DFT results

[DFT-r2SCAN] orthorhombic Al1 As2 Ga1 In2 P2 (Ima2): energy relative to the P2 order = 6.721 meV/atom